Simulation summary

GGA-PBEsol predicts that InScAl2O6 (Cm) has a volume of 10.0 A^3/atom. GGA-PBEsol gives Ti2TaFe (I4/mmm) (remark: doubtful: it relaxed to a cell whose proportions differ from the given one's by over 8%) a volume of 14.8 A^3/atom. r2SCAN+rVV10 gives orthorhombic Cs2NiPo2 (Immm, no. 71) a volume of 38.7 A^3/atom. GGA-PBEsol predicts that monoclinic Ir2MnTe6 (C2/m, no. 12) has a volume of 23.2 A^3/atom.